DFT results

[r²SCAN] ScIn3Se6 (R3): m_h* (harmonic average over directions) = 0.768 m₀
[PET-MAD-S 1.6 (machine-learned potential)] Cd4N2BrI (R-3m): atomic volume = 19.5 Å³ per atom
[RPA@r2SCAN] Al3GaO4 (P1): mixing energy relative to GaO and AlO in the Imm2 structure = -21.57 meV/atom
[MS2] HfPdGe (F-43m): theoretical E_g^dir = 1.506 eV
[CAM-B3LYP] V2MoO8 (Cmm2), +2% strain applied along the [001] axis: theoretical E_g^dir = 5.731 eV
[HSE06+BSE] HfPbO4 (P-421m), using the HfSnO4 cell parameters: index of refraction n at a wavelength of 589 nm accounting for electron-hole attraction = 2.257
[PBEsol] Cd3Mg2Se2Te3 (R3m): heat of formation = -0.63 eV/atom
[evGW0@r2SCAN] Sr6HfO8 (Fm-3m): theoretical E_g^dir = 5.580 eV
[r²SCAN] Ti2SiGe3 (Amm2): crystal density = 6.071 g cm⁻³, average nearest-neighbor distance ⟨d_NN⟩ = 2.722 Å, unit-cell parameter a = 4.689 Å, unit-cell edge length b = 4.703 Å, cell length c = 8.475 Å, mean Ti-site bond distance (CN = 10) = 2.754 Å
[HSEsol] Ca2NbN3 (C2/c): atomic volume = 15.0 Å³ per atom
[HSE06] NiVP2 (P63/mmc) (remark: without LO-TO splitting): maximum zone-center phonon frequency (no LO-TO splitting) = 419 cm⁻¹
[r²SCAN] Cu2AlBSe4 (I-4) (remark: without LO-TO splitting): maximum zone-center phonon frequency (no LO-TO splitting) = 539 cm⁻¹